An O atom (neighbours Ga at 1.85 Å (which has 4 O), In at 2.10 Å (5 O), In at 2.14 Å (5 O)) in a-InGaZnO4 (defect-free, quenched sample 4, 1 eV broadening, energy scale calibrated to ZnO's measured peak) was studied in LAK with a full core hole on r²SCAN geometries (remark: such values missed their lab check; a learned potential made the glass), where its onset of the O K-edge absorption (where the cross-section reaches 0.25 Mb) equals 531.99 eV, its centroid of the O K-edge absorption (over 528 to 548 eV) equals 538.17 eV and its peak energy of the O K-edge absorption (the only peak) equals 534.7 eV.